cubic BN (F-43m, #216), boron self-interstitial (B_i), charge 0, spin 1/2, about C2v symmetry, nucleus: B with 3 N at 1.54 to 1.57 Å and 1 B at 1.55 Å, 2.33 Å from the atom with the most spin, mean of 2 alike by HSE06 => quadrupole coupling eQVzz/h of ¹¹B -1.69 MHz, field-gradient asymmetry η 0.21, net spin on the atom (in its Voronoi cell) 0.134 electrons, net s spin on the atom (in its PAW sphere) 0.022 electrons, net p spin on the atom (in its PAW sphere) 0.108 electrons
non-crystalline In–Ga–Zn oxide with [In]:[Ga]:[Zn] = 1:1:2, O atom (bonded to 1 Ga and 2 Zn; to 1 In, 1 Ga and 2 Zn without the defect; 3.27 Å from the defect) at an O vacancy (charge +2; the missing O was bonded to 1 In, 1 Ga and 2 Zn; nearest metals Zn at 2.4 Å, In at 2.4 Å, Zn at 2.6 Å, Ga at 2.8 Å and Ga at 3.6 Å) by r2SCAN (remark: not checked against measurements; a learned potential made the glass; includes a lasting rearrangement of the glass; without the cell's charged background, about 0.2 eV higher per unit of positive charge; with the core hole its sign may differ) => initial-state O 1s binding-energy shift (relative to its element's mean in the defect-free film) 0.44 eV, initial-state O 1s binding-energy shift (relative to the same atom without the defect) 0.34 eV
HfO2 (polar orthorhombic, No. 29) doped with V on 3.12% of cation sites and N on 1.56% of anion sites, zero stress, single Hf31VO63N SQS, homogeneous polarization switching via Pbcm, O ions crossing the cation planes by PBEsol (remark: not checked against measurements) => switching barrier 161.6 meV per formula unit, energy of the reversed state relative to the start, with the dopants left in place 0.1 meV per formula unit, spontaneous polarization (half the charge switched along c) 69.4 μC/cm²
non-crystalline In–Ga–Zn oxide with [In]:[Ga]:[Zn] = 4:2:3, In atom (bonded to 6 O; 3.27 Å from the defect) at interstitial H (charge -1; as a hydroxyl; nearest metals Zn at 2.5 Å, In at 2.7 Å, In at 2.7 Å, In at 2.9 Å and Ga at 3.1 Å) by LAK on r2SCAN geometries (remark: such values missed their lab check, which had only other elements; a learned potential made the glass; it may ionize in a larger cell; metals trap two of the electrons, and in HSE06 such forms are almost never as stable as charge +1) => quadrupole coupling C_Q of ¹¹⁵In -215 MHz
Si(100)-(2×1) surface with every surface dimer terminated by one Cl per atom, etch step (*Ge)2SiCl2 + Cl(g) → (*Ge)SiCl3 + *Ge• (Cl• breaking the Si-Ge back bond, from the Si side; once the site has reacted with 1 Cl2; Ge in place of two of the site's Si neighbours), 1.18 nm² surface cell by rev-vdW-DF2//r2SCAN+rVV10 (remark: not checked against measurements; includes the strain of a crowded layer; without the halogen atom's spin-orbit coupling) => adsorption energy before reaction (negative if bound) -0.51 eV
H loss from gas-phase CH3CHF2⁺ to give rearranged CHF2CH2⁺, parent molecule: 1,1-difluoroethane by ωB97M-V//ωB97X-D3(BJ) (remark: not checked against measurements) => dissociation energy at 0 K 0.36 eV
InGaZnO4 (amorphous, quench rate = 270 K/ps), Zn atom (bonded to 4 O; 3.89 Å from the defect) at an O vacancy holding one H (charge -1; as H on metal; the missing O was bonded to 2 In, 1 Ga and 1 Zn; nearest metals Ga at 1.8 Å, Zn at 1.9 Å, In at 2.3 Å, In at 3.5 Å and In at 3.6 Å) by LAK on r2SCAN geometries (remark: such values missed their lab check; a learned potential made the glass; metals trap two of the electrons, and in HSE06 such forms are almost never as stable as charge +1; includes a lasting rearrangement of the glass) => quadrupole coupling C_Q of ⁶⁷Zn 20.6 MHz
isolated neutral Sc–Cs atom pair, lowest electronic state found, unrestricted calculation by scalar-relativistic Hartree-Fock (remark: unlike r2SCAN's) => net number of unpaired spins (0.35 Å apart) 4, net number of unpaired spins (1.5 Å apart) 4
SiF2I2(ads) → SiF2I(ads) + I(ads) on Si-terminated tetragonal MoSi2(112) by harmonic transition-state theory on rev-vdW-DF2 (remark: this method missed its lab check on barriers) => log10 of the forward rate constant in s⁻¹ (200 °C) 10.2, log10 of the forward rate constant in s⁻¹ (300 °C) 10.6, log10 of the forward rate constant in s⁻¹ (400 °C) 10.9, log10 of the backward rate constant in s⁻¹ (300 °C, per site at unit coverages) -2.3, log10 of the reaction probability per collision from the gas (300 °C) -2.0
anatase-type TiO2 with Ti-site co-doping by 1 Be and 1 W per 8 formula units, stress-free P1 structure, lowest-energy arrangement identified by DD-PBE0 on r2SCAN+rVV10 geometries (remark: not checked against measurements) => calculated band gap 3.67 eV
gaseous RuOCl, name: chlorooxoruthenium by ωB97M-V without VV10//ωB97X-D3(BJ) (remark: a ground state's spin is unsure) => dipole moment 2.80 D
adsorbed HF on Si-terminated tetragonal WSi2(112) by optB88-vdW//rev-vdW-DF2 (remark: the same calculation in rev-vdW-DF2 missed its lab check) => adsorption energy (negative if bound) -0.27 eV
*SiHOCH(CH2N(CH3)2)(CH3) → *dmap + *SiH step on nickel (111), dmap: 1-dimethylamino-2-propoxide by harmonic transition-state theory on optB88-vdW//rev-vdW-DF2 (remark: the same calculation in rev-vdW-DF2 missed its lab check on barriers) => log10 of the forward rate constant in s⁻¹ (200 °C) 3.4, log10 of the forward rate constant in s⁻¹ (300 °C) 5.1, log10 of the forward rate constant in s⁻¹ (400 °C) 6.3, log10 of the backward rate constant in s⁻¹ (300 °C, per site at unit coverages) 6.9
single Sr atom on free-standing ML 1H-MoS2 with an in-plane S divacancy, both vacancies in the top face at adjacent sites by r2SCAN+rVV10 (remark: not checked against measurements) => barrier to pass through the sheet from where it lands (from above) 7.95 eV, barrier to pass through the sheet from where it lands (from below) 7.06 eV
tetragonal CuAl2 (I4/mcm, #140), manganese atom occupying a copper lattice site (Mn_Cu) by PBEsol + defect scattering theory (remark: not checked against measurements; it's magnetic in only some functionals) => residual resistivity in the dilute limit (averaged over directions) 11.4 μΩ cm per at.%
a free-standing (110) film of 3 cation layers cut from polar orthorhombic (Pmn21) HfO2, indexed on a 3.4 × 5.1 × 3.8 Å cell, bare by r2SCAN+rVV10 (remark: not checked against measurements) => effective coordination number in cation layer 1 (counted from the surface, mean of both faces) 5.7, effective coordination number in cation layer 2 (counted from the surface, mean of both faces) 6.8
the gas-phase dissociative ionization e⁻ + ScF → Sc⁺ + F + 2 e⁻ by CCSD(T)//ωB97X-D3(BJ) (remark: not checked against measurements) => thermochemical threshold energy at 0 K 12.83 eV
F atom transfer from adsorbed NbF5 to the Si-terminated NbSi2(10-12) surface, leaving NbF4* by rev-vdW-DF2 (remark: this method puts whole depositions too far uphill) => reaction energy (each species adsorbed separately) -0.71 eV
MoOCl4 on NH-terminated TiN(111), with 1 ML NH in the next-layer N sites, not dissociated, surface concentration 1.08E14 cm-2 by vdW-DF2 (remark: not checked against measurements; an idealized termination) => adsorption energy (negative if bound) -2.50 eV
cubic Au3Cd (Pm-3m, #221), monocrystalline with (110) top facet, current flow in the plane of that facet and normal to [001], zero surface specularity by r2SCAN + a Boltzmann size-effect model (remark: not checked against measurements; its bulk resistivity comes from a calculation that missed its lab check) => square-wire resistivity at 295 K (5 nm wide) 22.5 μΩ cm, square-wire resistivity at 295 K (10 nm wide) 14.5 μΩ cm, square-wire resistivity at 295 K (20 nm wide) 10.3 μΩ cm
hydroxylated monoclinic ZrO2(-111) with 4.5 bridging OH nm⁻², reaction O-[C4H12NSi]* + Ru(EtCp)2 → O-Ru(EtCp)* + [C4H12NSi]EtCp* (Ru(EtCp)2 = bis(ethylcyclopentadienyl)ruthenium) at a full inhibitor layer of bis(dimethylamino)dimethylsilane (bound by SiMe2(NMe2)2 + H* → SiC4H12N* + C2H7N; 2.3 per nm²), less one molecule per cell,, 1.33 nm² periodic slab, gas held at 10 Pa by transition-state theory on HSE06-D3(BJ)//r2SCAN+rVV10 (remark: not checked against measurements; from a constrained structure, not a true saddle; the final products' energy is unknown; with estimated vibrations) => log10 of the net rate per site in s⁻¹, ignoring competing reactions (150 °C) -73.6, log10 of the net rate per site in s⁻¹, ignoring competing reactions (250 °C) -59.2, log10 of the net rate per site in s⁻¹, ignoring competing reactions (350 °C) -50.0
O vacancy in the vicinity of the a-InGaZnO4/a-HfO2 interface, 2.0 Å into the amorphous InGaZnO4 from interface 2, total charge +1, reaction: H in the O vacancy → the vacancy + H on a nearby anion by HISS + transition-state theory with a kT/h prefactor (remark: one path at one site in one model; not checked against measurements) => log10 of the zero-point-corrected reverse rate per second (at 125 °C) -5.2, log10 of the zero-point-corrected reverse rate per second (at 400 °C) 2.4
H-saturated Ge(100)-(2×1) dimer surface, one H per dimer atom, reaction Ge-H* + Hf(NMe2)4 → Ge-Hf(NMe2)3* + HNMe2 (ligand exchange on a hydrogen-ended surface), 1.28 nm² surface cell by r2SCAN+rVV10 => length of the new Hf-Ge bond in the product 2.78 Å
hexagonal SiC (P63mc, #186), Ni on Si's site at the C core of the basal 90° Shockley partial, 4H polytype, Burgers vector 1/3⟨1-100⟩, line along ⟨11-20⟩, glide plane (0001), core structure: glide set, with the double-period reconstruction, one defect per 12.3 Å of line by r2SCAN (remark: not checked against measurements) => transition level above the bulk valence band (0/-1, at the core) 1.02 eV, transition level above the bulk valence band (-1/-2, at the core) 2.25 eV, transition level above the bulk valence band (+1/0, in the bulk) 0.33 eV, transition level above the bulk valence band (0/-1, in the bulk) 0.77 eV, transition level above the bulk valence band (-1/-2, in the bulk) 2.13 eV
SiGe (F-43m) with Bi on 1.56% of the Si sites (3.7×10²⁰ cm⁻³), ordered alloy, periodic array of neutral dopants, at the undoped r2SCAN lattice by r2SCAN (remark: not checked against measurements) => mean linear lattice strain if the cell were freed 0.192 %, linear lattice strain per dopant density 5.24 Å³, calculated change in the band gap from the dopants' lattice strain alone 0.009 eV
conversion of RuCl2(CO)3* + SiCl3* to RuCl(CO)3* + SiCl4* on the Ru/Si-terminated (110) slab of RuSi in its CsCl-type phase by RPBE//rev-vdW-DF2 (remark: this method puts whole depositions too far uphill) => reaction energy (each species adsorbed separately) 0.37 eV
non-crystalline In–Ga–Zn oxide with [In]:[Ga]:[Zn] = 1:3:2, Ga atom (bonded to 4 O; 2.90 Å from the defect) at interstitial H (charge -1; as H on metal; nearest metals In at 1.8 Å, Zn at 2.0 Å, In at 2.8 Å, Ga at 2.9 Å and Zn at 3.2 Å) by HSE06 on r2SCAN geometries (remark: such values missed their lab check; a learned potential made the glass; usually not the lowest form at this charge) => quadrupole coupling C_Q of ⁷¹Ga 12.8 MHz
isolated neutral Sc–Hg atom pair, lowest electronic state found, unrestricted calculation by scalar-relativistic CCSD(T) (remark: unlike r2SCAN's) => net number of unpaired spins (2.2 Å apart) 1, net number of unpaired spins (2.4 Å apart) 1, net number of unpaired spins (2.6 Å apart) 1
amorphous-phase Si2N2O, one triplet O2 molecule, at one cell's bottleneck, in a ring of 5 Si, 4 N and 1 O atoms, centred 1.9 Å from the nearest atom of the undisturbed glass, closest contact O to O 2.20 Å, at the transition state by r2SCAN+rVV10 (remark: a learned potential made the glass; the search can miss sites where the gas takes an electron or reacts; for the intact gas, which may also react with the glass; the gas is partly an ion, which semilocal DFT favours) => harmonic wavenumber of the guest with the glass held still (highest mode) 1270 cm-1, harmonic wavenumber of the guest with the glass held still (2nd highest mode) 430 cm-1, harmonic wavenumber of the guest with the glass held still (3rd highest mode) 360 cm-1, harmonic wavenumber of the guest with the glass held still (4th highest mode) 270 cm-1, harmonic wavenumber of the guest with the glass held still (5th highest mode) 180 cm-1
tetragonal HfCuSi2 (P4/nmm, #129), relaxed using the r2SCAN functional by PBEsol + Boltzmann transport with a constant mean free path (remark: not checked against measurements) => transverse orbital magnetoresistance Δρ/ρ (averaged over three axes, with field times mean free path at 100 T nm) 2.0 %, transverse orbital magnetoresistance Δρ/ρ (averaged over three axes, with field times mean free path at 1000 T nm) 52 %, longitudinal orbital magnetoresistance Δρ/ρ (averaged over three axes, with field times mean free path at 100 T nm) 1.1 %, longitudinal orbital magnetoresistance Δρ/ρ (averaged over three axes, with field times mean free path at 1000 T nm) 18 %
cleavage of the Ge–Ge bond in the Ge cluster model Ge(OH)3-GeH3 by aqueous OH⁻, 3 additional explicit H₂O, etchant at 1 mol L⁻¹, associative reaction path by PBE0-D3(BJ)/SMD//B3LYP-D4 (remark: this method missed its lab check) => Gibbs energy of the reactant complex relative to the separated reactants (25 °C) 6.6 kJ/mol, Gibbs energy of the first transition state relative to the separated reactants (Ge-O forms, 25 °C) 36.8 kJ/mol, Gibbs energy of the first intermediate relative to the separated reactants (adduct, 25 °C) 16.7 kJ/mol, Gibbs energy of the second transition state relative to the separated reactants (Ge-Ge breaks, 25 °C) 65.9 kJ/mol, Gibbs energy of the second intermediate relative to the separated reactants (with the bond broken and a new group on the center, 25 °C) 58.3 kJ/mol, Gibbs energy of the third transition state relative to the separated reactants (H transfer, 25 °C) 74.0 kJ/mol
periodic (100) heterostructure of rutile-structured TiO2 and SiO2, layer thicknesses of 1 and 3 cation planes, stress-free P2/m structure, axes labeled as in ideal rutile by PBEsol on r2SCAN+rVV10 geometries (remark: this method missed its lab check) => optical permittivity along a 4.27, optical permittivity along b 4.40, optical permittivity along c 5.23